At the DFT-PBE level, Se substituting for S in lautite (CuAsS) (space group Pnma) (1 in 8) shows an electronic density of states near the Fermi level (within about 0.4 eV) of 0.113 states/eV per atom.

At the DFT (LDA) level, S substituting for C in Zr5C2N3 (space group R-3m) (1 in 8) shows an electronic density of states near the Fermi level (within about 0.4 eV) of 0.291 states/eV per atom.